intermetallic LaFe3Pt2 (10-11) (P6/mmm) by r2SCAN -> work function 3.9 eV
scandium nickel silicide (ScNi4Si) (Cmmm), (130) slab, spin polarization neglected by r2SCAN -> work function 4.5 eV
Li2RuAl (F-43m), (110) surface by r2SCAN -> work function 3.8 eV
calcium iron phosphide (CaFe4P2) (P42/mnm), (211) slab by r2SCAN -> work function 3.9 eV